Calculated properties

Crystal; Symmetry; Case; Functional; Remark; Result
MgHg2Zn2Se5; I-4m2; Cd substituting for Zn, 1 in 10; vdW-DF; doubtful: it includes the strain energy of another functional's geometry; substitution energy 0.07 eV
MgRuAs; Pnma; neutral N interstitial, 24-atom cell; r2SCAN meta-GGA; -; largest shift of a host atom 0.323 Å
C2 N5 Zr7; P-1; neutral N vacancy defect (Vac_N) (site 1 of 3), 28 atoms per supercell; DFT (PBEsol); -; density of states within about 0.4 eV of the Fermi level 0.293 states/eV per atom
C2 In1 Sn1 Ti4; P-6m2; (11-20)-oriented surface, thickness t = 6.2 Å; r2SCAN+SOC; doubtful: it includes the strain energy of another functional's geometry; surface energy 2.23 J/m²